Calculated properties

ordered In0.5Ga0.5P [#156] by PET-OMat-S (machine-learned potential) => cell volume per atom 24 Å^3/atom
Ti2Ru4PtAl3 [#160], -3% uniaxial deformation along [0001] by LDA => cell volume per atom 13 Å^3/atom
CdIn2Se4 (cadmium indium selenide) [#121], pressurized to 1.5 GPa by PBE => lattice parameter a 5.813 angstrom, lattice parameter c 11.86 angstrom, mass per unit volume 5.451 g/cm³, mean nearest-neighbor separation 2.632 angstrom, distance from indium to the closest atom in its first coordination shell 2.625 angstrom, maximum first-shell In–neighbour separation r_max 2.625 angstrom; vs expt.: CdIn2Se4 (tetragonal pseudocubic, P-42m) at ambient pressure: density = 5.54 g/cm³
GeBi3SbS7 [#156] by rev-vdW-DF2 => mass per unit volume 5.866 g/cm³, mean nearest-neighbor separation 2.749 angstrom, lattice parameter a 3.974 angstrom, lattice parameter c 21.64 angstrom, average S-site bond length (first coordination sphere) 2.823 angstrom
SnPI [#8], [010]–[001] shear strain: +1.12% by PBEsol => mean nearest-neighbor separation 2.695 angstrom, distance from tin to the closest atom in its first coordination shell 2.524 angstrom, maximum first-shell Sn–neighbour separation r_max 2.615 angstrom
ZrS2 (zirconium disulfide) [#29] by PBEsol => cell volume per atom 19 Å^3/atom
B2 CoAl [Pm-3m], at 20 GPa by revPBE => cell volume per atom 11 Å^3/atom
IrWO5 [#38] by SevenNet-l3i5 (machine-learned potential) => bulk modulus K 192 GPa
Cd2HgF6 [#164], (0001) plane strained biaxially by +3% by r2SCAN => cell volume per atom 14 Å^3/atom
Ba2ZrSnO6 [#123], (110) plane strained biaxially by -1.2% by SevenNet-0 (machine-learned potential) => cell volume per atom 15 Å^3/atom
zinc-blende CdS [F-43m], +1.5% biaxial strain in the (110) plane, other dimensions held by GW (G0W0 from PBE) => calculated smallest direct gap 1.809 eV; vs expt.: unstrained CdS (zincblende, F-43m): band gap = 2.4 eV (300 K, direct)
AuCuSn2 [P-3m1], -2.4% biaxial strain in the (10-10) plane by PBEsol => DOS near EF (about ±0.2 eV) 0.317 states/eV per atom, average vF 11.54 10⁵ m/s, energy difference ΔE with respect to the unstrained lattice 7.113 meV/atom, ⟨σ∥⟩ (tension positive) -2.600 GPa
CoTi [Pm-3m] by PBEsol (remark: not the ground state; doubtful) => DOS near EF (about ±0.2 eV) 1.066 states/eV per atom, maximum spin magnetic moment on a single atom 0.750 μ_B
Pb2LaTaO6 [C2/m] by SevenNet-l3i5+D3(BJ) (machine-learned potential) => formation enthalpy -2.4 eV/atom
CdCu2O3 [#119] by LAK => magnetic moment per atom 0.3 μ_B/atom
Fe3Co10Pd [P3m1] by PBEsol => magnetic moment per atom 1.7 μ_B/atom